Computed values

amorphous indium gallium zinc oxide with an atomic ratio of In:Ga:Zn = 3:2:1, O atom (of those within 4 Å) whose 1s level changes most at an O vacancy (charge 0)
functional: r²SCAN with a full core hole
remark: such values missed their lab check; a learned potential made the glass; some sites may ionize in a larger cell; some sites aren't minima in HSE06; some sites include a lasting rearrangement of the glass
normalized first moment of the O K-edge absorption spectrum over 528–548 eV (1 eV broadening, calibrated to the measured ZnO peak, 3-site average for O bound to 3 In): 538.24 eV
normalized first moment of the O K-edge absorption spectrum over 528–548 eV (1 eV broadening, calibrated to the measured ZnO peak, 7-site average for O bound to 1 In, 1 Ga and 1 Zn): 538.55 eV
shift in the O K-edge absorption threshold from that of the same atom with no defect, average of 32 sites: -0.31 eV
ΔE$_{onset}$ (O K-edge XAS, same atom with defect minus without, min over 32 sites): -1.02 eV
shift in the O K-edge onset energy relative to the same atom in the defect-free structure, highest value among 32 sites: 0.30 eV
variability (1 SD) of the O K-edge absorption threshold shift across 32 sites: 0.29 eV

amorphous Ga$_{2}$O$_{3}$, O atom (bonded to 3 Ga; 2.55 Å from the defect) at an O vacancy (charge +2; the missing O was bonded to 3 Ga; nearest metals Ga at 2.4 Å, Ga at 2.5 Å, Ga at 2.7 Å, Ga at 3.1 Å and Ga at 3.7 Å)
functional: LAK on r²SCAN geometries
remark: such values missed their lab check; a learned potential made the glass; includes a lasting rearrangement of the glass
¹⁷O quadrupolar coupling constant C_Q: 6.32 MHz

gaseous Nb(O)Me3, name: trimethyloxoniobium
functional: G0W0@ωB97X-D3(BJ)//ωB97X-D3(BJ)
remark: not checked against measurements
negative of the energy of occupied level 1 relative to vacuum, counted from the highest, degenerate levels grouped: 10.3 eV
negative of the energy of occupied level 2 relative to vacuum, counted from the highest, degenerate levels grouped: 10.6 eV
negative of the energy of occupied level 3 relative to vacuum, counted from the highest, degenerate levels grouped: 12.1 eV
negative of the energy of occupied level 4 relative to vacuum, counted from the highest, degenerate levels grouped: 12.1 eV
negative of the energy of occupied level 5 relative to vacuum, counted from the highest, degenerate levels grouped: 13.8 eV
negative of the energy of occupied level 6 relative to vacuum, counted from the highest, degenerate levels grouped: 14.2 eV

atomic F adsorbed on Pt(111)
functional: rev-vdW-DF2
remark: this method missed its lab check
binding energy to the surface (negative if bound): -3.12 eV
formation energy with HF(g) and H$_{2}$(g) as reference states: 0.77 eV